compound, case, functional, r(Ga–Cl) for the bond made in the reaction [angstrom], MBO of the Ga–Cl bond that forms in the reaction
the product complex of the gas-phase ligand exchange MoOCl4 + Ga(CH3)3 → MoO(CH3)Cl3 + Ga(CH3)2Cl, singlet, ωB97X-D3(BJ), 2.32, 0.57